Computed values

We ran r2SCAN+rVV10 on Ba2P2S6 (011) (P21/c, #14) (BaS-terminated, with S beneath) and found that its displacement of surface sulfur atoms away from the middle of the slab is -0.12 angstrom and its displacement of surface barium atoms away from the middle of the slab is -0.73 angstrom.
When ordered Ga0.25Al0.75N (010) (Pmn21, #31) (GaAlN2-terminated, with Al2N2 beneath) is calculated with DFT-r2SCAN, the displacement of surface nitrogen atoms away from the middle of the slab is -0.05 angstrom, the displacement of surface aluminum atoms away from the middle of the slab is -0.26 angstrom and the displacement of surface gallium atoms away from the middle of the slab is -0.26 angstrom.
We ran DFT-r2SCAN on Rb2PdC2 (21-30) (P-3m1, #164) (Rb-terminated, with PdC2 beneath) and found that its displacement of surface rubidium atoms away from the middle of the slab is -0.04 angstrom.
When delafossite CuTaN2 (01-18) (N-terminated, with CuTa beneath) is calculated with DFT-r2SCAN, the displacement of surface nitrogen atoms away from the middle of the slab is -0.05 angstrom.
We ran DFT-r2SCAN on ZrVGe (103) (I4/mmm, #139) (terminated by a half layer of V, with Ge beneath) and found that its displacement of surface vanadium atoms away from the middle of the slab is -0.11 angstrom.
We ran r2SCAN+rVV10 on Rb2MoS4 (001) (Pnma, #62) (Rb-terminated, with 2 S beneath) and found that its displacement of surface rubidium atoms away from the middle of the slab is -0.03 angstrom.
When Ca3Pd2Ag (001) (P4/mmm, #123) (terminated by a half layer of Ag, with Ca beneath) is calculated with DFT-r2SCAN, the displacement of surface silver atoms away from the middle of the slab is -0.05 angstrom.
When the (10-11) surface of InGaO2 (R-3m) (ending in half a plane of In over O) is calculated with DFT-r2SCAN, the displacement of surface indium atoms away from the middle of the slab is 0.68 angstrom.